Calculated properties

r2SCAN+rVV10 predicts that BaPtBiSb (space group Cmcm, No. 63) has a reflectance at 450 nm of 41 %, a reflectance at 550 nm of 44 %, a reflectance at 633 nm of 49 % and a reflectance at 650 nm of 49 %.